Simulation summary

(11-20) ZnBeTe2 surface (P3m1), 6.2 Å thick by HSE12s → VBM depth below vacuum 6.08 eV